Simulation summary

crystal, space group, system, theory, remark, result
zinc-blende GeSi, -, "Y dopant on a Si site (Y_Si), chemically ordered cell, 1E20 defects/cc, each of charge +1, Y relaxes away from the substitutional site, carrier scattering of phonons omitted", HSE06 (partly with r2SCAN force constants) + T-matrix and Boltzmann transport, "the same calculation in r2SCAN missed its lab check on dopants that give free carriers; rough, as its electronic state depends on the k-points; the real, disordered material conducts heat much less well", mode-averaged phonon scattering rate at 0.5 THz due solely to defect-induced mass disorder 0.0068 ns⁻¹; mode-averaged phonon scattering rate at 1 THz due solely to defect-induced mass disorder 0.13 ns⁻¹; mode-averaged phonon scattering rate at 1.5 THz due solely to defect-induced mass disorder 0.86 ns⁻¹; mode-averaged phonon scattering rate at 2 THz due solely to defect-induced mass disorder 5.1 ns⁻¹; mode-averaged phonon scattering rate at 3 THz due solely to defect-induced mass disorder 36 ns⁻¹; mode-averaged phonon scattering rate at 4 THz due solely to defect-induced mass disorder 17 ns⁻¹
4H-silicon carbide, #186, "Na dopant on a Si site (Na_Si), 4H polytype, quasi-cubic Si site, charge q = 0, spin moment 3 μ_B, defect density 1 × 10²⁰ cm⁻³", r2SCAN + T-matrix and Boltzmann transport, this method missed its lab check; leaves out scattering by the defect's spin or reorientation; the change in the bonds probably reaches beyond the atoms calculated, mode-averaged phonon scattering rate at 2 THz due solely to defect-induced mass disorder 0.0023 ns⁻¹; mode-averaged phonon scattering rate at 3 THz due solely to defect-induced mass disorder 0.012 ns⁻¹; mode-averaged phonon scattering rate at 4 THz due solely to defect-induced mass disorder 0.040 ns⁻¹; mode-averaged phonon scattering rate at 6 THz due solely to defect-induced mass disorder 0.23 ns⁻¹; mode-averaged phonon scattering rate at 8 THz due solely to defect-induced mass disorder 1.3 ns⁻¹; mode-averaged phonon scattering rate at 12 THz due solely to defect-induced mass disorder 7.7 ns⁻¹
BN, F-43m, "Zr on B's site, charge +1, no free-carrier scattering, 1e20 defects/cm³", PBEsol (partly with r2SCAN force constants) + T-matrix and Boltzmann transport, "the same calculation in r2SCAN missed its lab check on dopants that give free carriers; from a small supercell, whose images affect the defect strongly", mode-averaged phonon scattering rate at 3 THz due solely to defect-induced mass disorder 1.3 ns⁻¹; mode-averaged phonon scattering rate at 4 THz due solely to defect-induced mass disorder 6.0 ns⁻¹; mode-averaged phonon scattering rate at 6 THz due solely to defect-induced mass disorder 130 ns⁻¹; mode-averaged phonon scattering rate at 8 THz due solely to defect-induced mass disorder 520 ns⁻¹; mode-averaged phonon scattering rate at 12 THz due solely to defect-induced mass disorder 78 ns⁻¹; mode-averaged phonon scattering rate at 16 THz due solely to defect-induced mass disorder 63 ns⁻¹
monoclinic gallium(III) oxide, -, "Fe dopant on a Ga site (Fe_Ga), octahedral Ga site, charge +2, 3 unpaired electrons, no free-carrier scattering, 1e20 defects/cm³", PBEsol (partly with r2SCAN force constants) + T-matrix and Boltzmann transport, the same calculation in r2SCAN missed its lab check on dopants that give free carriers; leaves out scattering by the defect's spin or reorientation; the change in the bonds probably reaches beyond the atoms calculated; sensitive to a small gap between the defect's levels, mode-averaged phonon scattering rate at 1.5 THz due solely to defect-induced mass disorder 0.019 ns⁻¹; mode-averaged phonon scattering rate at 2 THz due solely to defect-induced mass disorder 0.075 ns⁻¹; mode-averaged phonon scattering rate at 3 THz due solely to defect-induced mass disorder 0.33 ns⁻¹; mode-averaged phonon scattering rate at 4 THz due solely to defect-induced mass disorder 2.7 ns⁻¹; mode-averaged phonon scattering rate at 6 THz due solely to defect-induced mass disorder 3.5 ns⁻¹